First-principles data

GeSn₂ [P3m1] by PBEsol => energy of formation 0.07 eV per atom
Heusler Co₂GaMn, under uniaxial strain of +1.6% in the [110] direction, other dimensions fixed by PBEsol => density of states within about 0.2 eV of the Fermi level 0.579 states/eV per atom, mean Fermi velocity 1.883 10⁵ m/s, spin polarisation near the Fermi level 72.51 %, largest spin moment on one atom 2.668 μB, energy relative to the unstrained cell 3.429 meV/atom, uniaxial stress, positive in tension 5.959 GPa [experimental value: unstrained Co2GaMn (L21, Fm-3m): ordered moment = 3 μB (for Mn)]
TiSi2C3 [P3m1] by r2SCAN (remark: doubtful) => mean electron mass 1.10 electron masses
Ge₂PbSi₈Sn [P1], -1.2% (010) biaxial strain by PET-OMat-S (machine-learned potential) => volume 23.0 Å³ per atom
Ga₂O₆Sr₃ [I4/mmm] by HSE06 => computed band gap 2.83 eV
2-MnP₄, +1% (010) biaxial strain by LDA => energy relative to the unstrained cell 3.567 meV/atom, mean in-plane stress, positive in tension 4.111 GPa
LiCdSb [F-43m] by LDA => volume 23.1 Å³ per atom
CaSn2 [P-3m1] by PBEsol => shear modulus (Hill average) 16.86 GPa, Young's modulus (Hill average) 44.32 GPa, elastic constant C11 76.01 GPa, elastic constant C12 36.12 GPa, elastic constant C13 26.73 GPa, elastic constant C33 44.58 GPa
NNb₂ [P6₃/mmc], cell parameters taken from Mo₂N by PBEsol => mean distance to the nearest neighbour 2.136 Å, mean distance from the Nb site to its 3 nearest neighbours 2.136 Å
BeLiP [F4̄3m] by LDA => hole mass (harmonic mean over directions) 0.255 m_e, shear modulus (Hill average) 63.54 GPa, Young's modulus (Hill average) 152.1 GPa, elastic constant C11 173.8 GPa, elastic constant C12 38.61 GPa
CdPbS₃Sn [P3m1], +1.5% equibiaxial strain in (0001), other strain components zero by HSE06 => lowest optical phonon at the zone centre (negative if imaginary) 14.76 cm⁻¹
TaHf2W3 [P4/mmm], on the lattice of TaNb2W3 by HSE06 => lowest optical phonon at the zone centre (negative if imaginary) 58.92 cm⁻¹